[RPBE] Al at the Ru/TiN coincidence phase boundary, (0001) plane of Ru against the N-terminated (111) plane of TiN, 1.01 nm² of interface per solute atom, surface cell ratio 16:13, relative rotation 13.9°, residual TiN strain 0.3% / 0.3% (remark: the same calculation in r2SCAN missed its lab check; an idealized interface, with no sites tried inside the TiN): Δ(2γ_int) per solute atom in the Rice-Wang model, solute on the Ru fracture surface (negative = embrittling) = -0.04 eV
[RPBE] Mn occupying Al sites at the (211) twin boundary of θ-CuAl2, one impurity atom per 0.74 nm² (remark: not checked against measurements): change in ideal work of separation per segregant atom, Rice-Wang thermodynamic model, segregant remaining at its as-fractured site (negative if embrittling) = 0.54 eV
[PBEsol] Cu at the coincidence-site-lattice interface Ru(0001)/β-Si3N4(0001), 1.58 nm² of interface per solute atom, surface cell ratio 25:3, relative rotation 30°, residual Si3N4 strain 2.6% / 2.6% (remark: the same calculation in r2SCAN missed its lab check; an idealized interface, with no sites tried inside the Si3N4): Δ(2γ_int) per solute atom in the Rice-Wang model, solute on the Ru fracture surface (negative = embrittling) = 0.00 eV
[r²SCAN] Si substituting for Sc at the coincidence interface of Al3Sc(111) with Ta-terminated WC-type TaN(0001), one solute atom per 0.87 nm², matched at 1:4 surface cells, rotated by 0°, TaN strained by -1.6% and -1.6% (remark: this method missed its lab check; an idealized interface, with no sites tried inside the TaN; the host has moments that may be an artifact; the conductor would break within itself first): effect of solute on work of separation, per solute atom, Rice-Wang (positive = cohesion-enhancing, negative = embrittling), Al3Sc-side fracture surface carrying the solute = 0.20 eV, ΔW_sep/A, solute on the Al3Sc fracture surface = 0.04 J/m2
[rev-vdW-DF2] interstitial C at the coincidence interface of Pnma NiSi(010) with two sheets of graphene, solute coverage of one atom per 1.13 nm², surface unit cells matched 4:21, relative rotation 12.6°, 2.4% and 1% strain on graphene (remark: the same calculation in r2SCAN missed its lab check; an idealized interface, with no sites tried inside the graphene): effect of solute on work of separation, per solute atom, Rice-Wang (positive = cohesion-enhancing, negative = embrittling), NiSi-side fracture surface carrying the solute = 0.00 eV
[PBEsol] Cl solute atom at the [001] symmetric tilt Σ5 (310) grain boundary in face-centred cubic Ir, one impurity atom per 0.94 nm² (remark: only its sign in r2SCAN was checked against measurements): change in ideal work of separation per segregant atom, Rice-Wang thermodynamic model, segregant remaining at its as-fractured site (negative if embrittling) = -3.75 eV
[r²SCAN] Mo at the (11-23)[1-100] symmetric tilt grain boundary in hcp Ru, one solute atom per 0.83 nm² (remark: only its sign was checked against measurements; the host has moments that may be an artifact): change in ideal work of separation per segregant atom, Rice-Wang thermodynamic model, segregant remaining at its as-fractured site (negative if embrittling) = 0.25 eV, change in the Griffith work of interfacial separation due to the solute (solute left at the site where cleavage finds it) = 0.05 J/m2
[PBEsol] Ti solute atom at the [001] symmetric tilt Σ5 (310) grain boundary in face-centred cubic Cu, one impurity atom per 0.81 nm² (remark: only its sign in r2SCAN was checked against measurements): solute-induced change in the work of separation per solute atom in the Rice-Wang model, lowest-energy site on either fracture surface (negative = embrittling) = 0.60 eV
[RPBE] interstitial N at the metastable form of the coincidence interface of IrAl(110) with O-terminated α-quartz SiO2(0001), 1.27 nm² of interface per solute atom, surface cell ratio 10:6, relative rotation 0°, residual SiO2 strain 1.4% / -0.6% (remark: the same calculation in r2SCAN missed its lab check; an idealized interface, with no sites tried inside the SiO2; the partner has distorted; the clean interface may be only metastable; the conductor would break within itself first; the fracture surfaces are metastable; the bare oxygen-rich face may have a lower form): effect of solute on work of separation, per solute atom, Rice-Wang (positive = cohesion-enhancing, negative = embrittling), IrAl-side fracture surface carrying the solute = -0.52 eV
[RPBE] substitutional Ti on the Sc sublattice at the Σ3 (112)/[1-10] STGB in L1_2 Al3Sc, one impurity atom per 1.64 nm² (remark: not checked against measurements; the cut leaves faces that lie above the crystal's plain ones): change in ideal work of separation per segregant atom, Rice-Wang thermodynamic model, segregant remaining at its as-fractured site (negative if embrittling) = 0.63 eV
[r²SCAN] Cl at the coincidence interface of Mo(110) with β-Si3N4(0001), one solute atom per 1.05 nm², matched at 15:2 surface cells, rotated by 19.5°, Si3N4 strained by 3.6% and 1.5% (remark: this method missed its lab check; an idealized interface, with no sites tried inside the Si3N4; the fracture surfaces are metastable; includes a transfer of charge that parted faces wouldn't have): effect of solute on work of separation, per solute atom, Rice-Wang (positive = cohesion-enhancing, negative = embrittling), Si3N4-side fracture surface carrying the solute = -2.68 eV, ΔW_sep/A, solute on the Si3N4 fracture surface = -0.41 J/m2
[PBEsol] interfacial Ni at coincident Mo(001)/TiN(001), 0.79 nm² of interface per solute atom, surface cell ratio 8:9, relative rotation 45°, residual TiN strain -0.7% / -0.7% (remark: the same calculation in r2SCAN missed its lab check; an idealized interface, with no sites tried inside the TiN): Δ(2γ_int) per solute atom in the Rice-Wang model, solute on the Mo fracture surface (negative = embrittling) = 1.06 eV
[PBEsol] B substituting for Si at the coincidence interface of C54 TiSi2(001) with Si-terminated 3C-SiC(111), 0.59 nm² per solute atom, 3:7 coincidence of surface unit cells, 10.7° in-plane rotation, strain in SiC of 1.6% and 1%, a-axis shortest and c-axis longest (remark: the same calculation in r2SCAN missed its lab check; an idealized interface, with no sites tried inside the SiC): effect of solute on work of separation, per solute atom, Rice-Wang (positive = cohesion-enhancing, negative = embrittling), TiSi2-side fracture surface carrying the solute = -0.78 eV
[RPBE] Si substitution for Al at the coincidence-lattice interface between RhAl(110) and O-terminated α-quartz SiO2(0001), 1.25 nm² of interface per solute atom, surface cell ratio 10:6, relative rotation 0°, residual SiO2 strain 0.9% / -1.1% (remark: the same calculation in r2SCAN missed its lab check; an idealized interface, with no sites tried inside the SiO2; the partner has distorted; the conductor would break within itself first; the fracture surfaces are metastable; the bare oxygen-rich face may have a lower form): effect of solute on work of separation, per solute atom, Rice-Wang (positive = cohesion-enhancing, negative = embrittling), RhAl-side fracture surface carrying the solute = -1.25 eV
[PBEsol] F solute at the Σ9(221)[1-10] STGB in bcc Mo, one impurity atom per 0.89 nm² (remark: only its sign in r2SCAN was checked against measurements): solute-induced change in the work of separation per solute atom in the Rice-Wang model, lowest-energy site on either fracture surface (negative = embrittling) = -3.05 eV
[PBEsol] S substituting for Ru at the metastable form of the coincidence interface of RuAl(110) with O-terminated α-quartz SiO2(0001), 1.26 nm² of interface per solute atom, surface cell ratio 10:6, relative rotation 0°, residual SiO2 strain 1.1% / -1% (remark: the same calculation in r2SCAN missed its lab check; an idealized interface, with no sites tried inside the SiO2; the partner has distorted; the clean interface may be only metastable; a lower, rearranged form isn't counted; the interface was relaxed in a higher electronic state; the conductor would break within itself first; the fracture surfaces are metastable; the bare oxygen-rich face may have a lower form): effect of solute on work of separation, per solute atom, Rice-Wang (positive = cohesion-enhancing, negative = embrittling), RuAl-side fracture surface carrying the solute = -0.17 eV
[RPBE] O segregant at the coincidence interface between Cu(111) and β-Si3N4(0001), 0.50 nm² of interface per solute atom, surface cell ratio 9:1, relative rotation 0°, residual Si3N4 strain -0.3% / -0.3% (remark: the same calculation in r2SCAN missed its lab check; an idealized interface, with no sites tried inside the Si3N4; the conductor would break within itself first; the fracture surfaces are metastable; includes a transfer of charge that parted faces wouldn't have): effect of solute on work of separation, per solute atom, Rice-Wang (positive = cohesion-enhancing, negative = embrittling), Si3N4-side fracture surface carrying the solute = 1.98 eV
[PBEsol] Co at the coincidence interface of Rh(111) with Si-terminated 3C-SiC(111), one solute atom per 0.75 nm², matched at 4:3 surface cells, rotated by 30°, SiC strained by 0.7% and 0.7% (remark: the same calculation in r2SCAN missed its lab check; an idealized interface, with no sites tried inside the SiC; the conductor would break within itself first; includes a transfer of charge that parted faces wouldn't have): effect of solute on work of separation, per solute atom, Rice-Wang (positive = cohesion-enhancing, negative = embrittling), SiC-side fracture surface carrying the solute = 0.12 eV
[RPBE] Mn→Al substitution (Mn in place of Al) at the Σ3 (112)[1-10] symmetric tilt GB in CsCl-structure RuAl, one impurity atom per 0.87 nm² (remark: not checked against measurements): solute-induced change in the work of separation per solute atom in the Rice-Wang model, lowest-energy site on either fracture surface (negative = embrittling) = 0.25 eV
[PBEsol] H at the coincidence interface of Al(111) with Al2-terminated α-Al2O3(0001), 0.83 nm² of interface per solute atom, surface cell ratio 3:1, relative rotation 30°, residual Al2O3 strain 2.8% / 2.8% (remark: the same calculation in r2SCAN missed its lab check; an idealized interface, with no sites tried inside the Al2O3; the interface's composition is only metastable; the fracture surfaces are metastable; the conductor would break within itself first): Δ(2γ_int) per solute atom in the Rice-Wang model, solute on the Al fracture surface (negative = embrittling) = 0.09 eV
[r²SCAN] B segregant at the coincidence interface between Rh(111) and β-Si3N4(0001), 1.56 nm² of interface per solute atom, surface cell ratio 25:3, relative rotation 30°, residual Si3N4 strain 2% / 2% (remark: this method missed its lab check; an idealized interface, with no sites tried inside the Si3N4; the host has moments that may be an artifact; may not be fully relaxed; includes a transfer of charge that parted faces wouldn't have): effect of solute on work of separation, per solute atom, Rice-Wang (positive = cohesion-enhancing, negative = embrittling), Si3N4-side fracture surface carrying the solute = 0.88 eV, ΔW_sep/A, solute on the Si3N4 fracture surface = 0.09 J/m2
[r²SCAN] C substituting for Si at the (113) twin boundary in C54 TiSi2, one solute atom per 0.72 nm², with a the shortest axis and c the longest (remark: not checked against measurements; the fracture surfaces are metastable): change in ideal work of separation per segregant atom, Rice-Wang thermodynamic model, segregant remaining at its as-fractured site (negative if embrittling) = -0.06 eV, change in the Griffith work of interfacial separation due to the solute (solute left at the site where cleavage finds it) = -0.01 J/m2, solute segregation energy to the free surface of TiSi2, substitutional bulk reference, no migration to another surface site after cleavage (negative favours segregation) = -1.88 eV
[RPBE] Cl segregant at the coincidence interface between Ir(111) and β-Si3N4(0001), 1.60 nm² of interface per solute atom, surface cell ratio 25:3, relative rotation 30°, residual Si3N4 strain 3.2% / 3.2% (remark: the same calculation in r2SCAN missed its lab check; an idealized interface, with no sites tried inside the Si3N4): Δ(2γ_int) per solute atom in the Rice-Wang model, solute on the Ir fracture surface (negative = embrittling) = -2.13 eV
[PBEsol] Zn at the coincidence interface of Cu(111) with Si-terminated 3C-SiC(111), one solute atom per 0.72 nm², matched at 13:9 surface cells, rotated by 13.9°, SiC strained by -1.4% and -1.4% (remark: the same calculation in r2SCAN missed its lab check; an idealized interface, with no sites tried inside the SiC; the conductor would break within itself first; includes a transfer of charge that parted faces wouldn't have): effect of solute on work of separation, per solute atom, Rice-Wang (positive = cohesion-enhancing, negative = embrittling), SiC-side fracture surface carrying the solute = -0.86 eV
[r²SCAN] S replacing Al at the coincidence heterointerface of RuAl(110) and the N-terminated (111) face of TiN, 1.64 nm² of interface per solute atom, surface cell ratio 13:21, relative rotation 11.3°, residual TiN strain 1.7% / -1.2% (remark: this method missed its lab check; an idealized interface, with no sites tried inside the TiN; the host has moments that may be an artifact): effect of solute on work of separation, per solute atom, Rice-Wang (positive = cohesion-enhancing, negative = embrittling), TiN-side fracture surface carrying the solute = 2.62 eV, ΔW_sep/A, solute on the TiN fracture surface = 0.26 J/m2
[PBEsol] Mg segregant at the Ta-terminated Cu(111)/WC-type TaN(0001) coincidence interface, 0.66 nm² of interface per solute atom, surface cell ratio 4:3, relative rotation 30°, residual TaN strain -0.6% / -0.6% (remark: the same calculation in r2SCAN missed its lab check; an idealized interface, with no sites tried inside the TaN; the conductor would break within itself first): effect of solute on work of separation, per solute atom, Rice-Wang (positive = cohesion-enhancing, negative = embrittling), TaN-side fracture surface carrying the solute = -0.57 eV
[RPBE] S on the Co site at the Σ11 (113)[1-10] symmetric tilt grain boundary in fluorite CoSi2, one impurity atom per 0.94 nm² (remark: not checked against measurements; the fracture surfaces are metastable): solute-induced change in the work of separation per solute atom in the Rice-Wang model, lowest-energy site on either fracture surface (negative = embrittling) = -2.03 eV
[PBEsol] S solute atom at the [001] symmetric tilt Σ5 (210) grain boundary in face-centred cubic Ag, one impurity atom per 0.75 nm² (remark: only its sign in r2SCAN was checked against measurements): change in ideal work of separation per segregant atom, Rice-Wang thermodynamic model, segregant remaining at its as-fractured site (negative if embrittling) = -0.67 eV
[RPBE] P at the Ir/TiN coincidence phase boundary with (111) planes facing each other and Ti-terminated TiN, 1.02 nm² of interface per solute atom, surface cell ratio 16:13, relative rotation 13.9°, residual TiN strain 0.8% / 0.8% (remark: the same calculation in r2SCAN missed its lab check; an idealized interface, with no sites tried inside the TiN; the conductor would break within itself first): effect of solute on work of separation, per solute atom, Rice-Wang (positive = cohesion-enhancing, negative = embrittling), TiN-side fracture surface carrying the solute = -2.33 eV
[RPBE] Nb at the Mo(110)/N-terminated wurtzite AlN(000-1) coincidence interface, 0.84 nm² of interface per solute atom, surface cell ratio 6:5, relative rotation 19.5°, residual AlN strain 1.4% / -0.6% (remark: the same calculation in r2SCAN missed its lab check; an idealized interface, with no sites tried inside the AlN): Δ(2γ_int) per solute atom in the Rice-Wang model, solute on the Mo fracture surface (negative = embrittling) = 0.23 eV
[RPBE] interstitial C at the (211) twin boundary in C11b WSi2, one solute atom per 0.85 nm² (remark: not checked against measurements): solute-induced change in the work of separation per solute atom in the Rice-Wang model, lowest-energy site on either fracture surface (negative = embrittling) = -1.19 eV
[PBEsol] interstitial H at the metastable form of the coincidence interface of Al-terminated θ-CuAl2(001) with N-terminated WC-type TaN(0001), 1.08 nm² of interface per solute atom, surface cell ratio 3:15, relative rotation 15°, residual TaN strain 0.1% / -3.7% (remark: the same calculation in r2SCAN missed its lab check; an idealized interface, with no sites tried inside the TaN; the clean interface may be only metastable; a lower structure may exist; the fracture surfaces are metastable; the conductor would break within itself first): effect of solute on work of separation, per solute atom, Rice-Wang (positive = cohesion-enhancing, negative = embrittling), CuAl2-side fracture surface carrying the solute = -0.01 eV